Q: What does r²SCAN with HSE06 band edges give for a Cu atom occupying a Mg lattice site in Li2 Mg2 O12 S3 [Pbcn, no. 60] (growth conditions giving the lowest defect formation energy)?
A: The formation energy (E_F = E_g/2) is 0.51 eV.